AsInSe (Pnma), at 600 K / r²SCAN+rVV10 / κ_lat (a axis) 2.0 W/mK / b-direction phonon thermal conductivity kph 4.9 W/mK / phonon thermal conductivity parallel to c 0.46 W/mK
Pd9Si2 (Pnma), at 300 K / r²SCAN (remark: metallic, and in good metals electrons carry most of the heat; the lattice part leaves out scattering by electrons, so may be too high) / lattice thermal conductivity 1.4 W/mK / κ_lat without phonon-isotope scattering 1.4 W/mK / κL at 100 nm grain size 1.2 W/mK / phonon thermal diffusivity Dph 0.53 mm²/s / volumetric specific heat at constant volume 2.68 MJ/(m³ K) / heat-capacity-weighted mean anharmonic linewidth relative to frequency (%) 3.8
Cu2MgS8Sn3 (R-3m), at 300 K / r²SCAN / lattice thermal conductivity 1.9 W/mK / κ_lat without phonon-isotope scattering 1.9 W/mK / κL at 100 nm grain size 1.1 W/mK / phonon thermal diffusivity Dph 1.0 mm²/s / volumetric specific heat at constant volume 1.85 MJ/(m³ K) / heat-capacity-weighted mean anharmonic linewidth relative to frequency (%) 6.1
HfSe6Zr2 (P-3m1), at 300 K / r²SCAN+rVV10 / lattice thermal conductivity 7.1 W/mK / κ_lat without phonon-isotope scattering 7.2 W/mK / κL at 100 nm grain size 4.4 W/mK / phonon thermal diffusivity Dph 4.6 mm²/s / volumetric specific heat at constant volume 1.55 MJ/(m³ K) / heat-capacity-weighted mean anharmonic linewidth relative to frequency (%) 2.2
HfGeS3 (Pnma), at 600 K / r²SCAN+rVV10 / lattice thermal conductivity 1.8 W/mK / κ_lat without phonon-isotope scattering 1.8 W/mK / κL at 100 nm grain size 1.5 W/mK / phonon thermal diffusivity Dph 1.0 mm²/s / volumetric specific heat at constant volume 1.76 MJ/(m³ K) / heat-capacity-weighted mean anharmonic linewidth relative to frequency (%) 5.6
BiCaO6Ru (P-31c), at 600 K / r²SCAN / κ_lat (a axis) 3.1 W/mK / b-direction phonon thermal conductivity kph 3.1 W/mK / phonon thermal conductivity parallel to c 1.5 W/mK
CuO3Ti (P-1), at 600 K / r²SCAN / lattice thermal conductivity 4.5 W/mK / κ_lat without phonon-isotope scattering 4.5 W/mK / κL at 100 nm grain size 3.6 W/mK / phonon thermal diffusivity Dph 1.2 mm²/s / volumetric specific heat at constant volume 3.64 MJ/(m³ K) / heat-capacity-weighted mean anharmonic linewidth relative to frequency (%) 6.0
AlCrGa2O6 (R3), at 600 K / r²SCAN+U / κ_lat (a axis) 6.7 W/mK / b-direction phonon thermal conductivity kph 6.7 W/mK / phonon thermal conductivity parallel to c 7.5 W/mK
BaGaSb (P3m1), at 300 K / r²SCAN+rVV10 / lattice thermal conductivity 6.0 W/mK / κ_lat without phonon-isotope scattering 6.0 W/mK / κL at 100 nm grain size 4.5 W/mK / phonon thermal diffusivity Dph 4.7 mm²/s / volumetric specific heat at constant volume 1.27 MJ/(m³ K) / heat-capacity-weighted mean anharmonic linewidth relative to frequency (%) 1.3
BaPr2In2O7 (P42/mnm), at 300 K / r²SCAN / κ_lat (a axis) 3.0 W/mK / b-direction phonon thermal conductivity kph 3.0 W/mK / phonon thermal conductivity parallel to c 2.6 W/mK
BaInIO6 (P312), at 600 K / r²SCAN / κ_lat (a axis) 2.3 W/mK / b-direction phonon thermal conductivity kph 2.3 W/mK / phonon thermal conductivity parallel to c 1.6 W/mK
Ba4FeO8Ta (Cmmm), at 600 K / r²SCAN+U / lattice thermal conductivity 2.3 W/mK / κ_lat without phonon-isotope scattering 2.3 W/mK / κL at 100 nm grain size 1.9 W/mK / phonon thermal diffusivity Dph 0.94 mm²/s / volumetric specific heat at constant volume 2.50 MJ/(m³ K) / heat-capacity-weighted mean anharmonic linewidth relative to frequency (%) 6.0